Simulation summary

* Ag₂F₈GeSr (space group #10): r2SCAN meta-GGA shear modulus 15.6 GPa, Young's modulus 42.1 GPa, Poisson ratio 0.35, density 4.99 g/cm³, hydrostatic bulk modulus 39.0 GPa, universal anisotropy index 1.8